Simulation summary

B20 NiSi, Sn atom occupying a Si lattice site (SnSi), substituted fraction x = 1/16 by r2SCAN+SOC → substitution energy 1.7 eV
orthorhombic Ca1 O6 Pb2 Pt1 [Cmmm], neutral Ca on the Pb site (CaPb), 30-atom host supercell by r2SCAN+SOC → electronic density of states near the Fermi level (within about 0.4 eV) 0.376 states/eV per atom
monoclinic Bi3 Se3 Te1 [P2₁/m], Sb atom occupying a Bi lattice site (SbBi) (next to 4 Se and 2 Te), substituted fraction x = 1/12 by DFT-r2SCAN → electronic density of states near the Fermi level (within about 0.4 eV) 0.282 states/eV per atom
tetragonal Hf1 O6 Sc1 Ta1(1 0 0) surface [P4₂nm], 9.6 Å thick film by DFT-HSE06 → valence band maximum below the vacuum level 8.8 eV